Calculated properties

The (11-20) surface of K5AuP2 (R-3m) (13.9 Å film) was studied in mBEEF (remark: doubtful: it includes the strain energy of another functional's geometry), where its E_surf equals 0.42 J/m². GaLa3O(110) surface (C2/m) (12.4 Å slab) was studied in SOGGA (remark: doubtful: it includes the strain energy of another functional's geometry), where its E_surf equals 0.94 J/m². Within HSE06, AgNaC2(110) surface (P4/mmm) (13.1 Å slab) is found to have an E_surf of 0.15 J/m². Within rev-vdW-DF2, the (010) surface of CaMg5Sn6 (C2/m) (14.3 Å film) (remark: doubtful: it includes the strain energy of another functional's geometry) is found to have an E_surf of 0.55 J/m². Within PET-OMat-S (machine-learned potential), InCuNi2(100) surface (I-4m2) (5.6 Å slab) is found to have an E_surf of 1.50 J/m². InMgCa(100) surface (P4/nmm) (17.8 Å slab) was studied in r2SCAN+SOC, where its E_surf equals 0.80 J/m². Mo3Nb2Ti(010) surface (Cmm2) (4.5 Å slab) was studied in r2SCAN+D3(BJ)-ATM, where its E_surf equals 2.80 J/m². Within HSE06, the (110) surface of AuCuSi (F-43m) (8.1 Å film) (remark: doubtful: it includes the strain energy of another functional's geometry) is found to have an E_surf of 0.84 J/m².